First-principles data

ionization of [Cu(C<sub>3</sub>H<sub>3</sub>O<sub>4</sub>)(H<sub>2</sub>O)<sub>2</sub>] in water to its conjugate base [Cu(C<sub>3</sub>H<sub>2</sub>O<sub>4</sub>)(H<sub>2</sub>O)<sub>2</sub>]⁻ and H⁺, ligand, in any protonation state: malonate by ωB97M-V/SMD//B3LYP-D4 with 12 explicit outer waters plus a DLPNO-CCSD(T) correction found without them (remark: the same calculation in ωB97M-V/SMD missed its lab check; the method's mean absolute error on like measurements is 1.9 log units) -> dissociation constant (pKa, 25 °C) 2.4
ionization of [Ti(C<sub>2</sub>O<sub>4</sub>)(OH)<sub>2</sub>(H<sub>2</sub>O)<sub>2</sub>] in water to its conjugate base [Ti(C<sub>2</sub>O<sub>4</sub>)(OH)<sub>3</sub>(H<sub>2</sub>O)]⁻ and H⁺, ligand, in any protonation state: oxalate by ωB97M-V/C-PCM//B3LYP-D4 with no outer waters and a literature proton hydration energy (remark: the same calculation in ωB97M-V/SMD missed its lab check) -> dissociation constant (pKa, 25 °C) -1.7
aqueous equilibrium [Cu(OH)3(H2O)2]⁻ ⇌ [Cu(OH)4]²⁻ + H2O + H⁺ by r²SCAN-D4/SMD//B3LYP-D4 with 12 explicit outer waters (remark: the same calculation in ωB97M-V/SMD missed its lab check; the method's mean absolute error on like measurements is 2.6 log units) -> dissociation constant (pKa, 25 °C) 10.2
ionization of [Co(C<sub>2</sub>O<sub>4</sub>)(H<sub>2</sub>O)<sub>4</sub>] in water to its conjugate base [Co(C<sub>2</sub>O<sub>4</sub>)(OH)(H<sub>2</sub>O)<sub>3</sub>]⁻ and H⁺, ligand, in any protonation state: oxalate by PBE0-D3(BJ)/SMD//B3LYP-D4 with no outer waters and a literature proton hydration energy (remark: the same calculation in ωB97M-V/SMD missed its lab check; the method's mean absolute error on like measurements is 4.1 log units) -> dissociation constant (pKa, 25 °C) 13.2
aqueous protolytic equilibrium [Sn(C<sub>3</sub>H<sub>4</sub>N<sub>2</sub>)(H<sub>2</sub>O)<sub>3</sub>]²⁺ ⇄ [Sn(C<sub>3</sub>H<sub>4</sub>N<sub>2</sub>)(OH)(H<sub>2</sub>O)<sub>2</sub>]⁺ + H⁺, ligand, in any protonation state: pyrazole by PBE0-D3(BJ)/SMD//B3LYP-D4 with no outer waters and a literature proton hydration energy (remark: the same calculation in ωB97M-V/SMD missed its lab check; the method's mean absolute error on like measurements is 4.1 log units) -> dissociation constant (pKa, 25 °C) 0.4
reaction [WO<sub>2</sub>F<sub>3</sub>(H<sub>2</sub>O)]⁻(aq) ⇌ [WO<sub>2</sub>F<sub>3</sub>(OH)]²⁻(aq) + H⁺(aq) by ωB97M-V/SMD//B3LYP-D4 with no outer waters and a literature proton hydration energy (remark: this method missed its lab check; the method's mean absolute error on like measurements is 4.1 log units) -> dissociation constant (pKa, 25 °C) 6.4, standard-state reaction Gibbs free energy (25 °C) 36.3 kJ mol⁻¹
the aqueous equilibrium C6H8NO6⁻ ⇌ C6H7NO6²⁻ + H⁺, ligand, in any protonation state: nitrilotriacetate by ωB97M-V/C-PCM//B3LYP-D4 with no outer waters and a literature proton hydration energy (remark: the same calculation in ωB97M-V/SMD missed its lab check) -> dissociation constant (pKa, 25 °C) 4.0
reaction [VOCl(OH)(H<sub>2</sub>O)<sub>3</sub>]⁺(aq) ⇌ [VO<sub>2</sub>Cl(H<sub>2</sub>O)<sub>3</sub>](aq) + H⁺(aq) by ωB97M-V/SMD//B3LYP-D4 with 12 explicit outer waters (remark: this method missed its lab check; the method's mean absolute error on like measurements is 1.6 log units) -> dissociation constant (pKa, 25 °C) -1.6, standard-state reaction Gibbs free energy (25 °C) -9.0 kJ mol⁻¹